Formula & Space group & Case & measured & Theory & Remark & Result \\
\hline
Ga2Al2SiO8 & C2/m & (001) surface, 22.4 Å film & - & r2SCAN+D4 & - & electron affinity 4.38 eV \\
rutile (titanium dioxide) & - & neutral N(i) center, supercell size: 24 atoms & undoped TiO2 (rutile, P42/mnm): band gap = 3.02 eV (indirect) & DFT-PBE & - & computed largest spacing between adjacent energy levels near the Fermi level 0.831 eV; computed energy of the lowest unoccupied state relative to the highest occupied state 0.831 eV \\
BaPbSSe & R3m, No. 160 & (11-20) face, 9.0 Å slab & - & DFT-PBEsol & - & ionisation energy 4.17 eV \\
β-gallium selenide & - & free-standing 2D crystal, 3-layer & - & DFT (LDA) & - & cleavage energy Ecl 0.14 J/m2 \\
TiVO4 & Cmmm & (010) surface, 6.6 Å film & - & DFT-PBEsol & - & density of states within about 0.2 eV of the Fermi energy 0.253 states/eV per atom; degree of spin polarisation around EF 99.61 %; largest local spin magnetic moment μ_spin 0.972 μ_B \\
GeSi3TaW & Amm2, No. 38 & (010) face, 4.6 Å slab & - & SevenNet-l3i5 (machine-learned potential) & - & surface energy γ 1.15 J/m2 \\
2H-SiC & P63mc & neutral Li interstitial, 36-atom cell & - & DFT-r2SCAN & doubtful & total spin moment ms of the cell 0.432 μ_B; largest local spin magnetic moment μ_spin 0.005 μ_B \\
Al3GaAs2Sb2 & Pm & - & - & DFT-r2SCAN & - & E_f -0.37 eV/atom \\
Al2As3Ga & P3m1, No. 156 & (11-20) face, 4.0 Å slab & - & DFT (LDA) & - & electron affinity 3.79 eV \\
cotunnite (PbCl2) & Pnma & neutral Cl vacancy (3-fold site), 24-atom cell, Cl-rich & - & DFT-PBEsol & - & E_form 3.19 eV \\
AlGa2In2P5 & R3m, No. 160 & - & - & PET-OMAD-S (machine-learned potential) & - & average volume per atom 22.3 Å^3/atom \\
HfO6Pb2Zr & Pmm2, No. 25 & - & - & MACE-MPA-0 (machine-learned potential) & - & average volume per atom 14.9 Å^3/atom \\
CoPtSi2Ti2 & P2_1/m, No. 11 & (010) face, 7.4 Å slab & - & DFT-PBEsol & - & density of states within about 0.2 eV of the Fermi energy 0.944 states/eV per atom \\
chalcopyrite copper indium diselenide & I-42d, No. 122 & (110) face, 8.2 Å slab & - & DFT-PBEsol & - & surface energy γ 0.41 J/m2 \\
BN & P-6m2 & sheet, 2 layers & - & r2SCAN+rVV10 & - & cleavage energy Ecl 0.39 J/m2 \\
ordered Hf0.5Zr0.5S2 & P2/m, No. 10 & free-standing 2D crystal, 2-layer & - & PET-MAD-S 1.6+D3(BJ) (machine-learned potential) & - & cleavage energy Ecl 0.35 J/m2 \\